| compound | symmetry | case | method | surface energy per unit area [J/m2] |
|---|---|---|---|---|
| B2 ScIr | Pm-3m | (110) facet | r2SCAN meta-GGA | 2.09 |